Calculated properties

## amorphous In-Ga oxide (In:Ga = 1:2), O atom (bonded to 1 In and 2 Ga at 1.85 to 2.10 Å) (the higher in coupling of 2 such), defect-free, quenched sample 8
r2SCAN with semicore states results
remark: such values missed their lab check; a learned potential made the glass
¹⁷O C_Q: 5.20 MHz

## amorphous ternary oxide containing indium and gallium in a mole ratio of 1 to 5, O atom (bonded to 1 In and 3 Ga; 3.60 Å from the defect) at an O vacancy (charge +2; the missing O was bonded to 1 In and 2 Ga; nearest metals Ga at 2.2 Å, Ga at 2.4 Å, Ga at 2.8 Å, Ga at 2.8 Å and In at 2.9 Å)
r2SCAN meta-GGA results
remark: such values missed their lab check; a learned potential made the glass
¹⁷O C_Q: -1.78 MHz
asymmetry parameter of the nuclear quadrupole interaction: 0.22

## amorphous Ga-Zn oxide (Ga:Zn = 2:1), O atom (bonded to 3 Ga and 1 Zn; to 2 Ga and 1 Zn without the defect; 2.60 Å from the defect) at interstitial H (charge -1; as H on metal; nearest metals Zn at 1.7 Å, Ga at 1.7 Å, Ga at 3.2 Å, Ga at 3.3 Å and Ga at 3.4 Å)
LAK on r2SCAN geometries results
remark: such values missed their lab check; a learned potential made the glass; usually not the lowest form at this charge; includes a lasting rearrangement of the glass
¹⁷O C_Q: -3.95 MHz

## non-crystalline In–Ga–Zn oxide with [In]:[Ga]:[Zn] = 3:2:1, O atom (bonded to 3 In at 2.04 to 2.14 Å), undefected host, quenched structure no. 8
r2SCAN with semicore states results
remark: such values missed their lab check; a learned potential made the glass
¹⁷O C_Q: 4.88 MHz

## amorphous ternary oxide containing indium and gallium in a mole ratio of 2 to 1, O atom (bonded to 2 In and 1 Ga; 3.25 Å from the defect) at an O vacancy holding two H (charge +2; as one H on metal and a hydroxyl; the missing O was bonded to 1 In and 2 Ga; nearest metals Ga at 1.8 Å, Ga at 2.0 Å, In at 2.6 Å, In at 3.3 Å and In at 3.3 Å)
LAK on r2SCAN geometries results
remark: such values missed their lab check; a learned potential made the glass; includes a lasting rearrangement of the glass
¹⁷O C_Q: 4.67 MHz

## amorphous ternary oxide containing gallium and zinc in a mole ratio of 1 to 5, O atom (bonded to 4 Zn at 1.96 to 2.03 Å) (the 2nd highest in coupling of 3 such), undefected host, quenched structure no. 7
LAK on r2SCAN geometries results
remark: such values missed their lab check; a learned potential made the glass
¹⁷O C_Q: -2.26 MHz

## amorphous ternary oxide containing indium and gallium in a mole ratio of 3 to 1, O atom (bonded to 4 In; 2.95 Å from the defect) at an O vacancy (charge +2; the missing O was bonded to 4 In; nearest metals In at 2.1 Å, In at 2.2 Å, In at 2.4 Å, In at 2.6 Å and In at 3.5 Å)
LAK on r2SCAN geometries results
remark: such values missed their lab check; a learned potential made the glass; the structure isn't a minimum in HSE06
¹⁷O C_Q: 1.37 MHz

## non-crystalline In–Ga–Zn oxide with [In]:[Ga]:[Zn] = 2:3:1, O atom (bonded to 2 In and 1 Ga at 1.84 to 2.13 Å), undefected host, quenched structure no. 8
r2SCAN with semicore states results
remark: such values missed their lab check; a learned potential made the glass
¹⁷O C_Q: 6.13 MHz

## amorphous Ga-Zn oxide (Ga:Zn = 5:1), O atom (bonded to 3 Ga; 3.75 Å from the defect) at an O vacancy holding two H (charge 0; as two H on metals; the missing O was bonded to 3 Ga; nearest metals Ga at 1.7 Å, Ga at 1.9 Å, Ga at 2.1 Å, Zn at 2.9 Å and Ga at 3.0 Å)
r2SCAN meta-GGA results
remark: such values missed their lab check; a learned potential made the glass
¹⁷O C_Q: 5.24 MHz
asymmetry parameter of the nuclear quadrupole interaction: 0.55

## amorphous In-Ga-Zn oxide (In:Ga:Zn = 1:4:1), O atom (bonded to 1 In, 1 Ga and 1 Zn; 2.64 Å from the defect) at interstitial H (charge -1; as H on metal; nearest metals Ga at 1.6 Å, Ga at 1.8 Å, Zn at 2.8 Å, Ga at 3.1 Å and In at 3.2 Å)
HSE06 on r2SCAN geometries results
remark: such values missed their lab check; a learned potential made the glass; usually not the lowest form at this charge; the sign means little, as η is near 1
¹⁷O C_Q: 5.32 MHz

## amorphous ternary oxide containing indium and zinc in a mole ratio of 1 to 2, O atom (bonded to 1 In and 3 Zn; 3.11 Å from the defect) at an O vacancy holding one H (charge +1; as H on metal; the missing O was bonded to 3 Zn; nearest metals Zn at 1.7 Å, Zn at 1.8 Å, Zn at 2.7 Å, Zn at 2.9 Å and Zn at 3.2 Å)
r2SCAN meta-GGA results
remark: such values missed their lab check; a learned potential made the glass
¹⁷O C_Q: 1.26 MHz
asymmetry parameter of the nuclear quadrupole interaction: 0.15

## amorphous ternary oxide containing gallium and zinc in a mole ratio of 1 to 1, O atom (bonded to 2 Ga and 1 Zn; 3.18 Å from the defect) at an O vacancy holding one H (charge +1; as H on metal; the missing O was bonded to 1 Ga and 2 Zn; nearest metals Zn at 2.0 Å, Ga at 2.1 Å, Zn at 2.3 Å, Ga at 2.9 Å and Ga at 3.2 Å)
HSE06 on r2SCAN geometries results
remark: such values missed their lab check; a learned potential made the glass
¹⁷O C_Q: -3.76 MHz

## amorphous ternary oxide containing indium and zinc in a mole ratio of 2 to 1, O atom (bonded to 2 In and 1 Zn at 1.93 to 2.23 Å), undefected host, quenched structure no. 5
r2SCAN with semicore states results
remark: such values missed their lab check; a learned potential made the glass
¹⁷O C_Q: 5.05 MHz

## amorphous In-Zn oxide (In:Zn = 5:1), O atom (bonded to 4 In; 3.72 Å from the defect) at an O vacancy holding one H (charge +1; as H on metal; the missing O was bonded to 3 In and 1 Zn; nearest metals In at 2.1 Å, In at 2.2 Å, In at 2.6 Å, Zn at 3.3 Å and In at 3.4 Å)
HSE06 on r2SCAN geometries results
remark: such values missed their lab check; a learned potential made the glass
¹⁷O C_Q: -2.44 MHz

## amorphous Ga2O3, O atom (bonded to 3 Ga; 2.71 Å from the defect) at interstitial H (charge +1; as a hydroxyl; nearest metals Ga at 2.4 Å, Ga at 2.4 Å, Ga at 2.8 Å, Ga at 3.0 Å and Ga at 3.3 Å)
LAK on r2SCAN geometries results
remark: such values missed their lab check; a learned potential made the glass
¹⁷O C_Q: 4.77 MHz

## amorphous InGaZnO4 with a low mass density of 5.53 g cm⁻³, O atom (bonded to 1 In, 2 Ga and 1 Zn; 2.65 Å from the defect) at an O vacancy (charge 0; the missing O was bonded to 2 In and 2 Ga; nearest metals Ga at 1.8 Å, In at 1.9 Å, Ga at 2.4 Å, In at 2.6 Å and Ga at 3.4 Å)
r2SCAN meta-GGA results
remark: such values missed their lab check; a learned potential made the glass
¹⁷O C_Q: 2.89 MHz
asymmetry parameter of the nuclear quadrupole interaction: 0.89